Calculations on BiNbF10 (P-1) with r²SCAN+rVV10 yield an occupation n_6s per Bi atom of 0.9, a centroid of the occupied Bi 6s PDOS (E_VBM = 0) of -7.76 eV, an occupation n_6p per Bi atom of 0.8, a centroid of the occupied Bi 6p PDOS (E_VBM = 0) of -3.15 eV, an occupation n_4d per Nb atom of 2.2 and a centroid of the occupied Nb 4d PDOS (E_VBM = 0) of -3.19 eV.